r²SCAN+D3(BJ) run on Rb3PtO4 (I4/mmm), neutral Rb interstitial, 32-atom cell, from the pure elements finished: formation energy = 0.18 eV
r²SCAN+rVV10 run on LaPbSbO₆ (P312, No. 149), point defect Cuᵢ (q = 0), pure-element reservoirs, 27-atom supercell (remark: doubtful: it includes the strain energy of another functional's geometry) finished: formation energy = 1.56 eV